Calculated properties

| Compound | System | Functional | Remark | Change in transition-state energy from the clean surface, with both energies relative to the gas [eV] |
|---|---|---|---|---|
| reaction Ru(C6H6)(tmm)* → Ru(CH2C(CH)CH2)(C6H6)* + H* on Ru(0001) precovered with 3.1 tmm per nm² | 1.59 nm² cell, tmm: trimethylenemethane | RPBE//rev-vdW-DF2 | it binds differently on the clean surface | 2.97 |